cubic boron arsenide (#216), cleavage along the (110) plane, cleavage across an interplanar gap of 1.69 Å, exposing B and As atoms on each side / r²SCAN / areal density of broken bonds 12.3 per nm² / longitudinal modulus along the plane normal 333 GPa
cubic zirconium mononitride (#225), cleavage along the (110) plane, cleavage across an interplanar gap of 1.62 Å, exposing Zr and N atoms on each side / r²SCAN / areal density of broken bonds 26.9 per nm² / longitudinal modulus along the plane normal 459 GPa
cubic indium(III) phosphide (#216), cleavage along the (100) plane, cleaved between atomic layers 1.48 Å apart, one surface P-terminated and the other In-terminated / r²SCAN / areal density of broken bonds 11.5 per nm² / longitudinal modulus along the plane normal 98 GPa